* Pt(MeCp)Me3 adsorbed on Ge(100)-(2×1), with one H on each dimer atom, molecular adsorption, coverage 0.78 nm⁻²: r2SCAN+rVV10 net Bader charge on the adsorbate -0.02 e, vacuum level shift on adsorption -0.21 eV
* amorphous form of InGaZnO4, O atom (bonded to 1 Ga and 2 Zn; 3.92 Å from the defect) at an O vacancy holding one H (charge -1; as H on metal; the missing O was bonded to 2 In and 1 Zn; nearest metals In at 1.9 Å, Zn at 2.2 Å, In at 2.2 Å, Ga at 3.3 Å and Ga at 3.6 Å): LAK on r2SCAN geometries (remark: such values missed their lab check; a learned potential made the glass; it may ionize in a larger cell; metals trap two of the electrons, and in HSE06 such forms are almost never as stable as charge +1; includes a lasting rearrangement of the glass) quadrupole coupling C_Q of ¹⁷O 4.32 MHz
* diamond cubic silicon (Fd-3m, no. 227), hydrogen interstitial adjacent to germanium at a substitutional site, charge 0, spin 1/2, about C3v symmetry, nucleus: Si with 4 Si at 2.34 to 2.36 Å, 5.66 Å from the atom with the most spin, mean of 3 alike: DD-PBE0 on HSE06 geometries (remark: this charge is never the stable one; probably depends on the cell's size) net spin on the atom (in its Voronoi cell) 0.013 electrons
* surface reaction cyclo[C(CC)CCH(O)CCHCH](ads) → cyclo[CCCH(O)CCHCH](ads) + C2(ads) on Mo(111): harmonic transition-state theory on rev-vdW-DF2 (remark: this method missed its lab check on barriers; the saddle has no imaginary mode on a rigid slab; the barrier may be too low, as DFT didn't follow the whole path) log10 of the forward rate constant in s⁻¹ (200 °C) 3.3, log10 of the forward rate constant in s⁻¹ (300 °C) 5.0, log10 of the forward rate constant in s⁻¹ (400 °C) 6.2, log10 of the backward rate constant in s⁻¹ (300 °C, per site at unit coverages) 4.9
* peroxide center from intrinsic hole trapping (q = +2) in amorphous indium-gallium-zinc oxide with a metal atom ratio of 1:1:2: HSE (remark: a learned potential made the glass; not checked against measurements, and a related check on crystals missed) standard deviation over sites at the top of the valence band of the transition level (+2/0) 0.10 eV, standard deviation over sites at the top of the valence band of the transition level above valence band (+2/0) 0.09 eV
* NH3(a) + Br(a) → NH2(a) + HBr(a) on tetragonal MoSi2(112) (Si-terminated): harmonic transition-state theory on r2SCAN+rVV10//rev-vdW-DF2 (remark: the same calculation in rev-vdW-DF2 missed its lab check on barriers; a lower minimum lies just before the saddle) log10 of the forward rate constant in s⁻¹ (200 °C, per site at unit coverages) 0.5, log10 of the forward rate constant in s⁻¹ (300 °C, per site at unit coverages) 2.8, log10 of the forward rate constant in s⁻¹ (400 °C, per site at unit coverages) 4.4
* RhSi (rhodium silicide) (Pnma, no. 62), rhodium antisite on the silicon site: r²SCAN relaxation volume (192-site supercell) 4.3 Å³, distance from the defect atom to the nearest Si atom 2.40 Å, displacement of the Rh defect atom from the center of its site 0.18 Å, Bader charge of the Rh defect atom -0.45 e
* subsurface interstitial O under the Al-terminated γ-TiAl(110) surface, indices of the four-atom cell, the most weakly bound atom of an adsorbed layer of 4.4 O atoms/nm² (3 per cell), with the others left on the surface, most stable site up to 2.15 Å deep: rev-vdW-DF2 vibrational frequency of O in the fixed host (lowest of three modes) 426 cm⁻¹, vibrational frequency of O in the fixed host (middle of three modes) 452 cm⁻¹, vibrational frequency of O in the fixed host (highest of three modes) 494 cm⁻¹
* cobalt impurity at the CSL Σ3 (111)[1-10] symmetric tilt boundary in face-centred cubic rhodium, one solute per 0.75 nm² of boundary area: r²SCAN (remark: not checked against measurements; the host has moments that may be an artifact) free-surface segregation energy from a substitutional site in bulk Rh (negative if bound) (solute at its most stable site on either fracture surface) -0.27 eV
* clean gold (111) surface, ordered monolayer of the thiol C7H8S (R-SH → RS* + ½ H2, R = benzyl), molecular coverage 3.43 nm⁻², 1 per periodic cell: rev-vdW-DF2 (remark: this kind of calculation missed its lab check; without the metal adatoms that real thiolates bind; without the herringbone reconstruction) monolayer thickness (from the uncoated surface's top atom to the molecules', not counting H) 6.1 Å
* GaSb (gallium antimonide) (F-43m, no. 216), substitutional Cd on the Ga sublattice at an anti-phase boundary on (110), q = -1: r2SCAN (VASP) (remark: not checked against measurements) segregation energy (on the site nearest the fault plane, negative if bound) 0.266 eV, segregation energy (on the lowest site near the fault, negative if bound) -0.027 eV
* TiN (100), bare, reaction [CH3O]* + Ru(EtCp)2 → EtCp* + [CH3O]Ru(EtCp) (Ru(EtCp)2 = bis(ethylcyclopentadienyl)ruthenium) at a full inhibitor layer of trimethoxy(propyl)silane (bound by Si(nPr)(OMe)3 → SiC5H13O2* + CH3O*; 1.7 per nm²), less one molecule per cell,, 1.78 nm² supercell: r2SCAN+rVV10 (remark: not checked against measurements) reaction energy (from the separated reactants to the separated products) 2.49 eV
* (101)-oriented α-cristobalite SiO2 with a single-silanol surface concentration of 4.9 × 10¹⁴ cm⁻², Br atom (bonded to Hf; accepting an H bond from O; one of 4 alike) of intact adsorbed HfBr4, 0.61 nm⁻² coverage: HSE06 ΔSCF on r2SCAN+rVV10 geometries (remark: not checked against measurements) core-level Br 3d5/2 binding-energy shift (relative to Br bonded to Hf in gaseous HfBr4) -1.68 eV
* surface-bound BBB on aluminum-terminated RuAl(100): rev-vdW-DF2 net Bader charge on the adsorbate -3.32 e, work function change on adsorption (one adsorbate per 1.07 nm²) 0.84 eV, highest harmonic wavenumber of the adsorbate 1122 cm-1
* pristine Ru(0001) surface, reaction C5H5* → C5H4* + H* (ligand's decomposition on a metal; following CpH → C5H5* + H), 1.01 nm² surface cell: r2SCAN+rVV10 Bader charge of the reacting H atom at the transition state -0.04 e
* P42/nmc-phase HfO2 whose cation sites are 6.25% Mn and whose O sites are 3.12% vacant, the vacancies compensating the dopant, 0 GPa, Hf30Mn2O62 quasirandom supercell, single configuration: r2SCAN+rVV10 (remark: not checked against measurements; the tetragonal cell is distorted, and is tetragonal only on average) mean optical permittivity 4.71
* amorphous multicomponent oxide with In, Ga and Zn cations in a mole ratio of 3:1:2, O atom (bonded to 1 In, 2 Ga and 1 Zn; 3.11 Å from the defect) at an O vacancy (charge +2; the missing O was bonded to 2 In and 1 Ga; nearest metals In at 2.2 Å, In at 2.5 Å, Ga at 3.0 Å, Ga at 3.1 Å and In at 3.3 Å): r²SCAN (remark: such values missed their lab check; a learned potential made the glass; includes a lasting rearrangement of the glass) quadrupole coupling C_Q of ¹⁷O -3.82 MHz, field-gradient asymmetry η 0.84
* amorphous oxide of In and Zn in the atomic ratio 1:5, In atom (bonded to 5 O and 1 H; to 5 O without the defect; 1.90 Å from the defect) at an O vacancy holding two H (charge 0; as two H on metals; the missing O was bonded to 3 In; nearest metals In at 2.0 Å, In at 2.3 Å, In at 2.8 Å, Zn at 3.5 Å and Zn at 3.6 Å): HSE06 on r2SCAN geometries (remark: such values missed their lab check, which had only other elements; a learned potential made the glass) quadrupole coupling C_Q of ¹¹⁵In 126 MHz
* *CH2CHCH2 + *O → *CH2CCH2 + *OH on Cu(111): RPBE//rev-vdW-DF2 activation barrier from the separately adsorbed reactants 1.17 eV
* amorphous form of In2O3, In atom (bonded to 4 O and 1 H; to 5 O without the defect; 1.90 Å from the defect) at interstitial H (charge -1; as H on metal; nearest metals In at 1.9 Å, In at 1.9 Å, In at 2.6 Å, In at 2.6 Å and In at 3.8 Å): r²SCAN (remark: such values missed their lab check, which had only other elements; a learned potential made the glass; usually not the lowest form at this charge) quadrupole coupling C_Q of ¹¹⁵In 301 MHz, field-gradient asymmetry η 0.71
* Ta (tantalum metal) (Im-3m, no. 229), [1-11]-oriented step edge on the (110) face, unreconstructed, monatomic step, from vicinal (3 2 -1), terrace width 6.7 Å: RPBE on rescaled PBEsol geometries (remark: such dipoles came out smaller than the few measured ones) step dipole moment per period (positive if it lowers the work function) 0.345 D
* free-standing (010) slab of monoclinic (P21/c) ZrO2 with 6 cation layers, 2 O replaced by NH on each surface per 27 Å² cell: one-shot HSE06 on r2SCAN+rVV10 orbitals and geometries (remark: not checked against measurements; sensitive to the arrangement of H) change in ionisation energy from the bare film (from the bulk band edge, mean of both faces) -2.13 eV
* gas-phase reaction Hf(NMe2)3(NEt2) → Hf(NHEt)(NMe2)3 + C2H4: PBE0-D3(BJ) magnitude of the transition state's imaginary frequency 916 cm-1, C-H distance in the transition state (breaking bond) 1.711 Å, N-C distance in the transition state (breaking bond) 1.543 Å, N-H distance in the transition state (forming bond) 1.146 Å
* gas-phase reaction SiBr(CH3)3 → Si(CH2)(CH3)2 + HBr: rev-vdW-DF2//PBE0-D3(BJ) (remark: the same calculation in ωB97M-V missed its lab check on main-group barriers; the saddle lies below the separated products) activation enthalpy at 298 K (one step) 264.0 kJ/mol